[rev-vdW-DF2] palladium(IV) fluoride (PdF₄) (space group Fdd2) (remark: not checked against measurements; counts from a falsely ferromagnetic state of an element): Δ_fG at T = 200 °C, harmonic, referenced to Pd(s) + F₂(g) at p(F₂) = 1 bar = -0.916 eV per atom, Δ_fG at T = 300 °C, harmonic, referenced to Pd(s) + F₂(g) at p(F₂) = 1 bar = -0.852 eV per atom, Δ_fG at T = 400 °C, harmonic, referenced to Pd(s) + F₂(g) at p(F₂) = 1 bar = -0.788 eV per atom